compound & symmetry & method & net magnetic moment [μB/atom] \\
\hline
triclinic LaY$_{4}$Sc$_{2}$ & P1 & r²SCAN & 0.00 \\
Cs2Au2PaTe4 & C2/m & r²SCAN+rVV10 & 0.00 \\
triclinic CsBiCuF$_{6}$ & P1 & r²SCAN & 0.11 \\
cubic K$_{2}$YPuO$_{6}$ & Fm-3m & r²SCAN & 0.00 \\
hexagonal RuNb$_{4}$S$_{8}$ & P6$_{3}$/mmc & r²SCAN & 0.00 \\
monoclinic BaMgWF$_{7}$ & P2$_{1}$/c & r²SCAN+U & 0.00 \\
orthorhombic Sc$_{2}$MgZr$_{5}$ & Amm2 & r²SCAN & 0.13 \\
monoclinic AuTcBr$_{6}$ & C2/m & r²SCAN+rVV10 & 0.00 \\
strontium nickel ruthenium oxide (Sr₂NiRuO₆) & P4/mnc & r²SCAN+U & 0.40 \\
Ti3Pd2In2 & R-3m & r²SCAN & 0.58 \\
monoclinic Sr$_{10}$Ca & C2/m & r²SCAN & 0.20 \\
monoclinic Ag$_{2}$Mg$_{3}$(AsO$_{4}$)$_{3}$ & C2/c & r²SCAN & 0.00 \\
orthorhombic Ca$_{7}$VN$_{6}$ & Pbcn & r²SCAN & 0.00 \\
rhombohedral Zr$_{2}$Mo$_{3}$Co & R-3m & r²SCAN & 0.00 \\
GaCrTeO6 & P42nm & r²SCAN+U & 0.00 \\
PdPt4Cu & P4/mmm & r²SCAN & 0.14 \\